First-principles data

Within r2SCAN, monoclinic Ca₃Ir₄Al₇ [C2/m] is found to have an average volume per atom of 18.2 Å³ per atom.